Simulation summary

[r²SCAN+SOC] Au2RbPSe4 (space group I222), (010) surface plane, 16.0 Å film (remark: doubtful: it includes the strain energy of another functional's geometry): specific surface energy = 0.1 J/m²
[r²SCAN] IrNb4Ti4 (space group I4/mmm), (100) surface plane, 9.6 Å film: specific surface energy = 2.0 J/m²
[GGA-PBEsol] NaCl-type PuSb, (001) surface plane, 9.2 Å film: specific surface energy = 0.8 J/m²
[GGA-PBEsol] Ga4In5Zn (space group C2/m), (100) surface plane, 8.4 Å film (remark: doubtful): specific surface energy = 0.5 J/m²
[GGA-PBEsol] GaTi4C2Se (space group P-6m2), (11-20) surface plane, 7.8 Å film: specific surface energy = 2.3 J/m²
[r²SCAN+D3(BJ)-ATM+SOC] Ga2SSeTe (space group Cm), (010) surface plane, 3.9 Å film (remark: doubtful: it includes the strain energy of another functional's geometry): specific surface energy = 0.4 J/m²
[r²SCAN] Al6Au3Co (space group P3m1), (11-20) surface plane, 4.2 Å film: specific surface energy = 1.2 J/m²
[HSE12s] CaBa (space group P4/nmm), (100) surface plane, 9.3 Å film (remark: doubtful: it includes the strain energy of another functional's geometry): specific surface energy = 0.4 J/m²
[rev-vdW-DF2] Pt3Cu2In (space group Cmmm), (010) surface, 18.1 Å film (remark: doubtful: it includes the strain energy of another functional's geometry): specific surface energy = 1.6 J/m²
[TM] PtB (space group I4/mmm), (100) surface plane, 7.6 Å film (remark: doubtful: it includes the strain energy of another functional's geometry): specific surface energy = 2.3 J/m²
[LDA] rutile IrO2, (100) surface plane, 11.2 Å film (remark: doubtful: it includes the strain energy of another functional's geometry): specific surface energy = 2.7 J/m²
[optB88-vdW] NbRu5 (space group Cmmm), (100) surface, 3.8 Å film (remark: doubtful: it includes the strain energy of another functional's geometry): specific surface energy = 3.0 J/m²
[LDA] Al2CrNb3C2 (space group P3m1), (11-20) surface plane, 7.6 Å film (remark: doubtful: it includes the strain energy of another functional's geometry): specific surface energy = 3.0 J/m²
[GGA-PBEsol] WZn2MgN4 (space group I-42m), (100) surface plane, 4.7 Å film: specific surface energy = 2.1 J/m²
[r²SCAN] NbYN2 (space group Pnma), (100) surface plane, 14.0 Å film: specific surface energy = 2.7 J/m²
[optB88-vdW] AlZnAuSc (space group F-43m), (110) surface plane, 9.1 Å film (remark: doubtful: it includes the strain energy of another functional's geometry): specific surface energy = 1.1 J/m²